Calculated properties

Ca4HfO6 (space group R-3c, rhombohedral) / SevenNet-0 (machine-learned potential) / volume per atom: 14 Å^3/atom
PbGe7 (space group P3m1, trigonal) / GFN1-xTB (tight binding) / volume per atom: 26 Å^3/atom